{"compound": "SiH3(NMe2) adsorbed on bare Ti(0001)", "system": "coverage 0.84 per nm², reacted: split into SiC2H6N (on Ti) and 3 × H (on Ti), 3 Si-H bonds opened", "method": "r²SCAN+rVV10", "remark": "the slab's magnetism is unchecked; the slab's magnetism is probably much exaggerated", "work function change on adsorption [eV]": -0.36, "magnitude of the adsorbate's Hirshfeld spin moment [μB]": 0.08}